Calculated properties

MgPb2SnS4 [P2/m] | optB86b-vdW | theoretical band gap 0.00 eV
aluminium nitride (AlN) [F-43m, #216], (001)-plane biaxial strain: -1.5% | HSE06 hybrid DFT | theoretical band gap 4.56 eV; vs observed: unstrained AlN (zincblende, F-43m): band gap 5.4 eV (indirect)
Co6CuRuAl4 [I4mm] | PBEsol+SOC | theoretical band gap 0.00 eV
In3NAs2 [P3m1], on the lattice of In3NP2 | GGA-PBEsol | theoretical band gap 0.00 eV
WAl5 [R32], +1.2% uniaxial strain along [1-100] | HISS | theoretical band gap 0.00 eV
Al5P3As2 [R3m], +2.4% biaxial strain in the (0001) plane, other dimensions held | r2SCAN meta-GGA | theoretical band gap 1.82 eV
TaVPd10 [C2/m, #12] | DFT-LDA | theoretical band gap 0.00 eV
Ta2NbAsB2 [Amm2, #38], lattice parameters set to Ta2NbAsP2 values | HSE12s | theoretical band gap 0.00 eV